First-principles data

* trigonal CsPbBiBr₆ [P312]: LDA (remark: doubtful: it relaxed to a cell whose proportions differ from the given one's by over 8%) atomic volume 38.9 Å3/atom
* hexagonal SrAl₂As₂ [P6₃/mmc]: PBEsol+D3 atomic volume 24.0 Å3/atom
* In3AlNAs3 [Cm]: MS-PBEl atomic volume 23.7 Å3/atom
* orthorhombic Ti₄SiCN₂ [Pmm2]: PBEsol bulk elastic modulus 144 GPa